Simulation summary

Compound  Symmetry  Case  Functional  Remark  Result
Mo solute occupying a host-atom site in the Σ5 (310)/[001] symmetric tilt GB of fcc Cu  -  one Mo atom per 0.20 nm² of boundary, pulled along its normal at 0 K with the lateral lattice held, 40-site bicrystal 3.6 Å across at its narrowest with boundaries 12 Å apart, strain counted from the clean bicrystal's length, tension positive  r²SCAN  -  normal stress σ at a strain of 18% 20.2 GPa; normal stress σ at a strain of 21% 21.3 GPa
GaN  -  nearest-neighbor V_Ga–Ge_Ga pair, net spin 2 μB at charge 0 and 1 μB at charge -1  r²SCAN  from an extrapolated curve; such barriers missed their lab check, and real ones can be far lower  electron capture barrier Eb (classical, CCD, initial charge state q = 0) 0.81 eV
bare Si(111), with adatoms and rest atoms (2×2)  -  O atom (bonded to H and C; donating an H bond to O) of intact adsorbed acetylacetone (enol), coverage 0.65 per nm²  r²SCAN ΔSCF on r²SCAN+rVV10 geometries  the real surface's full reconstruction is left out; at best metastable, as a reacted form is lower  EB(O 1s) (adsorbate-free surface E_vac = 0, calibrated to one experimental line) 536.84 eV
β-Ga2O3  C2/m  Mn_Ga defect, octahedral Ga site, neutral, 4 unpaired electrons, averaged over directions  HSE06 (partly with r²SCAN force constants) + T-matrix and Boltzmann transport  the same calculation in r2SCAN missed its lab check; leaves out scattering by the defect's spin or reorientation  lattice thermal conductivity (LTC) with 1 × 10^17 defects/cm^3 at T = 300 K 16.2 W/(m·K); κph (T = 300 K, n_def = 1 × 10¹⁸ cm⁻³) 16.2 W/(m·K); lattice heat conductivity for 1 × 10¹⁹ defects per cubic centimeter at 300 K 16.2 W/(m·K); phononic thermal conductivity at 300 K with 1 × 10²⁰ defects per cubic centimeter 15.5 W/(m·K); lattice thermal conductivity at 300 K for a defect concentration of 1 × 10²¹ cm⁻³ 11.8 W/(m·K)
α-cristobalite SiO2(101) with single silanols (one OH per surface Si) at 4.9 per nm²  -  reaction O-VCl3* + H2O → O-VCl2(OH)* + HCl (co-reactant's ligand exchange; following O-H* + VCl4 → O-VCl3* + HCl; the grafted V is bonded to one O and one OH of the surface), 1.63 nm² cell  RPBE//r²SCAN+rVV10  not checked against measurements  ΔE_ads before reaction (negative if bound) -0.65 eV; reaction energy after desorption of the gaseous product, relative to the separated reactants -0.15 eV; E_rxn at the most stable site found (separated products vs. separated reactants) -0.26 eV; energy of the adsorbed products relative to the separated reactants, before desorption -0.27 eV; energy needed to release the adsorbed product into the gas phase 0.12 eV
ordered Hf0.5Zr0.5O2  Pc  nearest-neighbor Sc_Hf–F_O pair, polar orthorhombic phase, Hf and Zr in alternate (001) planes, charge -2, on the O site with 2 Zr at 2.04 to 2.16 Å and 1 Hf at 2.13 Å, atom: F with 2 Zr at 2.20 to 2.25 Å, 1 Sc at 2.27 Å and 6 O at 2.53 to 2.83 Å, part of the defect  r²SCAN ΔSCF  such values missed their lab check, which had only other elements  ΔEB(F 1s) relative to F_O (q = +1) -0.96 eV; initial-state component of the F 1s XPS chemical shift, referenced to fluorine substituting for oxygen in the +1 charge state -0.87 eV; final-state contribution to the F 1s core-level shift relative to F on the O site in charge state +1 -0.09 eV
(2×2)-O_fcc/Ir(111) at θ_O = 0.25  -  intact adsorbed SOCl2, coverage 0.98 per nm²  r²SCAN on r²SCAN+rVV10 geometries  at best metastable, as a reacted form is lower  work function after adsorption 5.85 eV
clean (-111) facet of monoclinic HfO2  -  reaction WF5* → WF4* + F* (further dissociation; following WF6 → WF5* + F*; the grafted W is bonded to two O of the surface), 1.31 nm² cell  rev-vdW-DF2//r²SCAN+rVV10  not checked against measurements  reaction energy (negative = exothermic) -0.78 eV; E_rxn to the product, at the best site located -1.70 eV
clean monoclinic ZrO2(-111) slab  -  C atom (bonded to 3 H and C; 1.9 Å above the adsorbate-free surface's top heavy atom; one of 2 alike) of intact adsorbed AlEt3, coverage 0.75 per nm²  r²SCAN ΔSCF on r²SCAN+rVV10 geometries  its lab check passed, but had no case like this  EB(C 1s) (adsorbate-free surface E_vac = 0, calibrated to one experimental line) 289.61 eV
amorphous 1:2:1 indium-gallium-zinc oxide  -  In atom (neighbours O at 2.08, 2.16, 2.17, 2.23 and 2.27 Å; nearest metal Ga at 2.93 Å; 3.03 Å from the defect) at an O vacancy (charge +2; the missing O was bonded to 1 In, 1 Ga and 1 Zn; nearest metals Ga at 1.9 Å, Zn at 2.1 Å, In at 3.0 Å, In at 3.1 Å and In at 3.4 Å)  HSE06 on r²SCAN geometries  such values missed their lab check, which had only other elements; a learned potential made the glass; the structure isn't a minimum in HSE06; includes a lasting rearrangement of the glass  ¹¹⁵In quadrupolar coupling constant C_Q 322 MHz; electric field gradient asymmetry parameter 0.61
cubic In2O3  -  As_O defect, charge +1, As relaxed off the site  HSE06 (partly with r²SCAN force constants) + T-matrix  not checked against measurements; the defect's scattering is probably a little low; a charged defect's resonance can depend on the cell's size  lowest phonon scattering resonance frequency (sharp or broad) from phase-shift analysis 2.2 THz
amorphous gallium zinc oxide with an atomic Ga:Zn ratio of 5:1  -  O atom (bonded to 3 Ga; 2.53 Å from the defect) at interstitial H (charge -1; as H on metal; nearest metals Ga at 1.6 Å, Ga at 1.6 Å, Ga at 2.9 Å, Ga at 3.0 Å and Ga at 3.3 Å)  LAK on r²SCAN geometries  such values missed their lab check; a learned potential made the glass; usually not the lowest form at this charge  ¹⁷O quadrupole coupling constant (C_Q) 4.92 MHz
diamond (C)  -  C_i defect, net spin 0 μB at charge 0 and 1 μB at charge -1  r²SCAN  the spin is unsure; may be a broken-symmetry spin state; such values missed their lab check  Franck–Condon shift dFC in charge state 0, from the geometry of charge state -1 0.06 eV; Huang–Rhys factor for lattice relaxation after the charge-state change -1 → 0, evaluated in charge state 0 0.62; effective harmonic phonon energy of the q = 0 potential energy curve in the 0/-1 configuration coordinate diagram 94 meV; Franck–Condon shift dFC in charge state -1, from the geometry of charge state 0 0.06 eV; Huang–Rhys factor for lattice relaxation after the charge-state change 0 → -1, evaluated in charge state -1 0.61; effective harmonic phonon energy of the q = -1 potential energy curve in the 0/-1 configuration coordinate diagram 93 meV
F-terminated α-Al2O3(0001) (10.2 F/nm²)  -  ligand transfer F* + Sn(acac)2 → acac* + SnF(acac), which hands acac to a top Al atom (originally bonded to 2 O and 2 F), 1.37 nm² cell  r²SCAN+rVV10  the saddle covers only part of the step; the saddle may be that of another motion; the starting site has a lower form  Bader charge of the reacting Al atom at the transition state 2.60 e; Bader charge of the reacting F atom at the transition state -0.88 e; Bader charge of the reacting Sn atom at the transition state 1.47 e
amorphous Si3N4 with 4.3 NH2 and 4.3 NH per nm²  -  etch step (*N)3Si(NH2) + HCl(g) → (*N)2SiCl(NH2) + *NH (HCl breaking the Si-N back bond), at a site where one Si atom starts bonded to N at 1.73, N at 1.73, N at 1.79, N at 1.79 Å, 1.16 nm² cell  RPBE//r²SCAN+rVV10  not checked against measurements; its edge-sharing tetrahedra may be unusually reactive; one patch of a glass that a learned potential made; one site of one small amorphous model; the surface is metastable, as it has a lower form  ΔE from the separated reactants to the product 0.84 eV
AlN(0001) surface with 3/4 of the topmost Al atoms terminated by OH and the remaining 1/4 by H2O  -  C atom (bonded to 3 H and N; one of 8 alike) of intact adsorbed Hf(NMe2)4, coverage 1.00 per nm²  HSE06 ΔSCF on r²SCAN+rVV10 geometries  not checked against measurements; the slab has an unscreened polarization field; the surface is metastable, as it has a lower form; at best metastable, as a reacted form is lower  core-level C 1s binding-energy shift relative to C bonded to 3 H and N in gaseous Hf(NMe2)4, a mean over 8 such atoms -0.63 eV